Computed values

the ZrCu₂Ga (1 1 0) surface (Fm3̄m, No. 225) (t_film = 8.7 Å) was studied in HISS, where its computed VBM–CBM gap equals 0.0 eV.

CuI2Br (P21/m) was studied in HSE06, where its computed VBM–CBM gap equals 1.4 eV.

the VPt₃ (0001) surface (P6₃/mmc, No. 194) (t_film = 4.5 Å) was studied in PBEsol, where its computed VBM–CBM gap equals 0.0 eV.

the BaScAu (1 0 0) surface (P4/nmm, No. 129) (t_film = 7.2 Å) was studied in HSE12s+SOC, where its computed VBM–CBM gap equals 0.0 eV.

The (010) surface of Li2TlCl3 (Immm) (7.7 Å film) was studied in LDA, where its computed VBM–CBM gap equals 3.1 eV.

Within WC, the Mo₂PtPd₆ (1 0 0) surface (C2/m, No. 12) (t_film = 11.0 Å) is found to have a computed VBM–CBM gap of 0.0 eV.

Within HSE06+D3(BJ), WReS₂Te₂ (Cm, No. 8) is found to have a computed VBM–CBM gap of 0.0 eV.

V₂W (C2/m, No. 12) was studied in HSE06, where its computed VBM–CBM gap equals 0.0 eV.

the Nb₂Co₇ (0 0 1) surface (C2/m, No. 12) (t_film = 5.8 Å) was studied in HSE06, where its computed VBM–CBM gap equals 0.0 eV.

NiBi (Cmcm, No. 63) was studied in HSE03+SOC, where its computed VBM–CBM gap equals 0.0 eV. Experimentally, NiBi (B8_1, P63/mmc) has a band gap of 0 eV (a metal, no gap).

Within OFR2, Y2Pt4InAl (P-3m1) is found to have a computed VBM–CBM gap of 0.0 eV.

Ge₂SbS₃ (P2₁/m, No. 11) was studied in r2SCAN+rVV10, where its computed VBM–CBM gap equals 0.0 eV.